{"compound": "P63mc PbI2(0001) [4H polytype] on P-421m BaTe3(101)", "method": "r²SCAN+rVV10 with HSE06 band edges", "valence-band edge of PbI2 above that of BaTe3 [eV]": -0.887, "conduction-band edge of PbI2 above that of BaTe3 [eV]": -0.0704}
{"compound": "calcium fluoride (111)/monoclinic bismuth vanadate (110) interface", "method": "r²SCAN+rVV10 with HSE06 band edges", "valence-band edge of CaF2 above that of BiVO4 [eV]": -2.84, "conduction-band edge of CaF2 above that of BiVO4 [eV]": 3.51}
{"compound": "hexagonal boron nitride (0001)/gallium antimonide (110) interface", "method": "r²SCAN+rVV10 with HSE06 band edges", "valence-band edge of BN above that of GaSb [eV]": -2.12, "conduction-band edge of BN above that of GaSb [eV]": 2.78}
{"compound": "hexagonal gallium nitride (11-20)/barium orthovanadate (0001) interface", "method": "r²SCAN+rVV10 with HSE06 band edges", "valence-band edge of GaN above that of Ba3V2O8 [eV]": 2.14, "conduction-band edge of GaN above that of Ba3V2O8 [eV]": -0.00529}
{"compound": "barium chloride (100)/cadmium telluride (100) interface", "method": "r²SCAN+rVV10 with HSE06 band edges", "valence-band edge of BaCl2 above that of CdTe [eV]": -3.01, "conduction-band edge of BaCl2 above that of CdTe [eV]": 1.95}
{"compound": "P42/nmc ZrO2(100) on F-43m BeSe(110)", "method": "r²SCAN+rVV10 with HSE06 band edges", "valence-band edge of ZrO2 above that of BeSe [eV]": -3.13, "conduction-band edge of ZrO2 above that of BeSe [eV]": -0.769}
{"compound": "aluminum arsenide (110)/KDyS2(10-14) interface", "method": "r²SCAN+rVV10 with HSE06 band edges", "remark": "4f levels left out", "valence-band edge of AlAs above that of KDyS2 [eV]": 1.10, "conduction-band edge of AlAs above that of KDyS2 [eV]": -0.0768}
{"compound": "Pm-3m ScF3(100) on I4/mmm SnF4(001)", "method": "r²SCAN+rVV10 with HSE06 band edges", "valence-band edge of ScF3 above that of SnF4 [eV]": 0.160, "conduction-band edge of ScF3 above that of SnF4 [eV]": 3.41}
{"compound": "cesium chloride (110)/tricalcium tungstate (10-1) interface", "method": "r²SCAN+rVV10 with HSE06 band edges", "valence-band edge of CsCl above that of Ca3WO6 [eV]": -0.771, "conduction-band edge of CsCl above that of Ca3WO6 [eV]": 1.20}
{"compound": "F-43m GaAs(100) on F-43m BeTe(100), fit 2", "method": "r²SCAN+rVV10 with HSE06 band edges", "valence-band edge of GaAs above that of BeTe [eV]": 0.0116, "conduction-band edge of GaAs above that of BeTe [eV]": -1.07}
{"compound": "monoclinic gallium oxide (100)/hexagonal boron nitride (0001) interface", "method": "r²SCAN+rVV10 with HSE06 band edges", "valence-band edge of Ga2O3 above that of BN [eV]": -1.41, "conduction-band edge of Ga2O3 above that of BN [eV]": -2.76}
{"compound": "AgScO2(0001)/molybdenum diselenide (0001) interface", "method": "r²SCAN+rVV10 with HSE06 band edges", "valence-band edge of AgScO2 above that of MoSe2 [eV]": 0.382, "conduction-band edge of AgScO2 above that of MoSe2 [eV]": 2.50}
{"compound": "Pm-3m KMgF3(100) on Cmcm Sr3Sn2O7(100)", "method": "r²SCAN+rVV10 with HSE06 band edges", "valence-band edge of KMgF3 above that of Sr3Sn2O7 [eV]": -3.69, "conduction-band edge of KMgF3 above that of Sr3Sn2O7 [eV]": 1.98}
{"compound": "P42/mnm MgH2(110) on Cmc21 Si2N2O(110)", "method": "r²SCAN+rVV10 with HSE06 band edges", "valence-band edge of MgH2 above that of Si2N2O [eV]": 0.784, "conduction-band edge of MgH2 above that of Si2N2O [eV]": -0.987}
{"compound": "trigonal germanium dioxide (10-10)/tantalum(V) nitride (001) interface, coincidence cell 2", "method": "r²SCAN+rVV10 with HSE06 band edges", "valence-band edge of GeO2 above that of Ta3N5 [eV]": -2.49, "conduction-band edge of GeO2 above that of Ta3N5 [eV]": 0.710}
{"compound": "strontium fluoride (110)/HgCdTe2(100) [zincblende (110)] interface", "method": "r²SCAN+rVV10 with HSE06 band edges", "valence-band edge of SrF2 above that of HgCdTe2 [eV]": -4.48, "conduction-band edge of SrF2 above that of HgCdTe2 [eV]": 4.16}
{"compound": "cadmium telluride (110)/cadmium chloride (0001) interface", "method": "r²SCAN+rVV10 with HSE06 band edges", "valence-band edge of CdTe above that of CdCl2 [eV]": 3.34, "conduction-band edge of CdTe above that of CdCl2 [eV]": -0.228}
{"compound": "silicon(111)/thulium oxysulfide (0001) interface", "method": "r²SCAN+rVV10 with HSE06 band edges", "remark": "4f levels left out", "valence-band edge of Si above that of Tm2O2S [eV]": 3.10, "conduction-band edge of Si above that of Tm2O2S [eV]": 0.0840}
{"compound": "CuBSe2(101)/AlGaN2(100) [wurtzite (11-20)] interface", "method": "r²SCAN+rVV10 with HSE06 band edges", "valence-band edge of CuBSe2 above that of AlGaN2 [eV]": 2.03, "conduction-band edge of CuBSe2 above that of AlGaN2 [eV]": -0.0147}
{"compound": "Pnma CaZrO3(010) on P21/c Ca3WO6(001)", "method": "r²SCAN+rVV10 with HSE06 band edges", "valence-band edge of CaZrO3 above that of Ca3WO6 [eV]": 0.133, "conduction-band edge of CaZrO3 above that of Ca3WO6 [eV]": 1.15}
{"compound": "magnesium bromide (0001)/thorium dioxide (111) interface", "method": "r²SCAN+rVV10 with HSE06 band edges", "valence-band edge of MgBr2 above that of ThO2 [eV]": -1.43, "conduction-band edge of MgBr2 above that of ThO2 [eV]": -2.00}
{"compound": "potassium bromide (100)/Cu2MgSiSe4(010) interface", "method": "r²SCAN+rVV10 with HSE06 band edges", "valence-band edge of KBr above that of Cu2MgSiSe4 [eV]": -1.68, "conduction-band edge of KBr above that of Cu2MgSiSe4 [eV]": 1.72}
{"compound": "nickel tungstate (120)/barium nickelate (10-10) interface", "method": "r²SCAN+rVV10 with HSE06 band edges", "valence-band edge of NiWO4 above that of BaNiO3 [eV]": 0.147, "conduction-band edge of NiWO4 above that of BaNiO3 [eV]": 0.837}
{"compound": "P42/nmc HfO2(001) on Pnna GeAsSe(001)", "method": "r²SCAN+rVV10 with HSE06 band edges", "valence-band edge of HfO2 above that of GeAsSe [eV]": -2.21, "conduction-band edge of HfO2 above that of GeAsSe [eV]": 1.82}
{"compound": "lithium fluoride (100)/Mg2NF(001) interface", "method": "r²SCAN+rVV10 with HSE06 band edges", "valence-band edge of LiF above that of Mg2NF [eV]": -4.81, "conduction-band edge of LiF above that of Mg2NF [eV]": 3.37}
{"compound": "calcium tungstate (001)/CuBS2(101) interface", "method": "r²SCAN+rVV10 with HSE06 band edges", "valence-band edge of CaWO4 above that of CuBS2 [eV]": -3.36, "conduction-band edge of CaWO4 above that of CuBS2 [eV]": -0.515}
{"compound": "barium fluoride (111)/silicon(111) interface, coincidence cell 3", "method": "r²SCAN+rVV10 with HSE06 band edges", "valence-band edge of BaF2 above that of Si [eV]": -5.11, "conduction-band edge of BaF2 above that of Si [eV]": 2.60}
{"compound": "lithium sulfide (110)/InGaP2(112) [zincblende (110)] interface", "method": "r²SCAN+rVV10 with HSE06 band edges", "valence-band edge of Li2S above that of InGaP2 [eV]": -1.78, "conduction-band edge of Li2S above that of InGaP2 [eV]": 0.766}
{"compound": "Fm-3m RbBr(100) on P4/mmm K2PtCl4(201), fit 2", "method": "r²SCAN+rVV10 with HSE06 band edges", "valence-band edge of RbBr above that of K2PtCl4 [eV]": -0.232, "conduction-band edge of RbBr above that of K2PtCl4 [eV]": 2.06}
{"compound": "potassium lanthanum sulfide (10-14)/RbSmS2(10-14) interface", "method": "r²SCAN+rVV10 with HSE06 band edges", "remark": "4f levels left out", "valence-band edge of KLaS2 above that of RbSmS2 [eV]": -0.280, "conduction-band edge of KLaS2 above that of RbSmS2 [eV]": 0.0756}
{"compound": "Sr3P2O8(0001)/tin selenide (100) (Pnma) interface", "method": "r²SCAN+rVV10 with HSE06 band edges", "valence-band edge of Sr3P2O8 above that of SnSe [eV]": -1.76, "conduction-band edge of Sr3P2O8 above that of SnSe [eV]": 4.79}
{"compound": "beryllium oxide (10-10)/yttrium orthoaluminate (110) interface", "method": "r²SCAN+rVV10 with HSE06 band edges", "valence-band edge of BeO above that of YAlO3 [eV]": 0.771, "conduction-band edge of BeO above that of YAlO3 [eV]": 3.01}